Computed values

Crystal  Symmetry  System  Functional  Remark  σ_ideal (uniaxial strain, est. at r2SCAN ε_peak) [GPa]
GeTe  R3m  polar rhombohedral structure, in uniaxial strain normal to (0001), lateral lattice held  HSE06 on r2SCAN geometries  not checked against measurements; a rough estimate, from a coarse k-mesh; the functionals may not fail in the same way  2.05